Calculated properties

rhombohedral Hf6SnC (R-3, #148), (11-20)-oriented surface, 8.5 Å thick by r2SCAN -> mean nearest-neighbor separation 2.296 Å, slab thickness d between the centres of the outermost atoms 7.428 Å, shortest interatomic distance 2.100 Å
tetragonal SrCu4As2 (P42/mnm, #136), Ag_{Cu} center, sublattice concentration 1/16 by r2SCAN+D3(BJ) -> mean density of states in a window of roughly ±0.4 eV centred on E_F 0.216 states/eV per atom
rhombohedral SrAu6Si (R-3m, #166), (11-20)-oriented surface, 10.1 Å thick by r2SCAN+SOC -> mean density of states in a window of roughly ±0.2 eV centred on E_F 0.288 states/eV per atom
V2AlC (R3m), (11-20) surface, 7.2 Å film by r2SCAN+D3(BJ)-ATM -> surface energy γ 3.25 J/m²
rhombohedral Hf2S3 (R-3, #148) by r2SCAN+SOC -> calculated band gap E_g 0.00 eV
monoclinic LaYS3 (P21/m, #11) by WC (remark: doubtful: it includes the strain energy of another functional's geometry) -> formation enthalpy -2.19 eV/atom
trigonal Co3AuSn2 (P-3m1, #164) by MACE-MPA-0 (machine-learned potential) -> softest optical mode frequency at q = 0 (negative if unstable) 89.46 cm^-1
monoclinic Pd2AgSn4 (C2/m, #12) by BLYP -> mean density of states in a window of roughly ±0.4 eV centred on E_F 0.381 states/eV per atom